Simulation summary

GGA-PBEsol predicts that SrMgZn2 (R-3m) (remark: without LO-TO splitting) has a maximum zone-center phonon frequency (no LO-TO splitting) of 281 1/cm.

r2SCAN meta-GGA gives Nb2B (R3m, No. 160) (in the Zr2B lattice) (remark: without LO-TO splitting) a maximum zone-center phonon frequency (no LO-TO splitting) of 608 1/cm.

GGA-PBEsol predicts that ZnNbF6 (P312, No. 149) (P = 15 GPa) (remark: without LO-TO splitting) has a maximum zone-center phonon frequency (no LO-TO splitting) of 658 1/cm.

PET-OMAD-S (machine-learned potential) predicts that Ga2AlP2Bi (I-4m2, No. 119) (remark: without LO-TO splitting) has a maximum zone-center phonon frequency (no LO-TO splitting) of 403 1/cm.

HSE06 hybrid DFT predicts that OsCu5 (Cmmm, No. 65) (in the OsPt5 lattice) (remark: without LO-TO splitting) has a maximum zone-center phonon frequency (no LO-TO splitting) of 152 1/cm.

PET-OMat-S (machine-learned potential) predicts that MgRuSn (Pmmm, No. 47) (remark: without LO-TO splitting) has a maximum zone-center phonon frequency (no LO-TO splitting) of 292 1/cm.

MACE-MPA-0 (machine-learned potential) predicts that TiPd5 (Cmmm) (remark: without LO-TO splitting) has a maximum zone-center phonon frequency (no LO-TO splitting) of 203 1/cm.

GGA-PBEsol predicts that Li2SiN2 (I4/mmm, No. 139) (remark: without LO-TO splitting) has a maximum zone-center phonon frequency (no LO-TO splitting) of 1253 1/cm.